First-principles data

Formula  Space group  Case  Functional  Result
IrAgNiCo  Pmm2  uniaxial strain ε = -1% along [010]  MS-PBEl  net spin moment 0.85 μB per atom
Li3SeO4F  P-43m  -  HSE06  volume 11.2 Å^3/atom
TiSiC2  P-4m2  uniaxial strain ε = -0.5% along [110]  r²SCAN  volume 11.7 Å^3/atom
Au8TiTa  Cmmm  -  r²SCAN  density of states N(E) averaged over approximately EF ± 0.2 eV 0.493 states/eV per atom
W3Te4  P63/m  -  LDA  density of states N(E) averaged over approximately EF ± 0.4 eV 0.559 states/eV per atom
KSbS2  C2/c  uniaxial strain ε = +0.75% along [010]  PET-MAD-S 1.6+D3(BJ) (machine-learned potential)  volume 28.7 Å^3/atom
Mg3BN3  P4/mmm  +1.2% [110]/[001] shear strain  PET-OMAD-S (machine-learned potential)  isotropic average of the lattice thermal conductivity tensor at 300 K 14.56 W m-1 K-1; lattice contribution to the thermal conductivity normal to the c axis at 300 K 16.35 W m-1 K-1; κph ∥ c at 300 K 10.98 W m-1 K-1; Tr(κL)/3 at 300 K with zero isotopic mass variance 15.14 W m-1 K-1
PbLi2GeTe4  I-42m  -  HSE06  computed minimum direct band gap 1.111 eV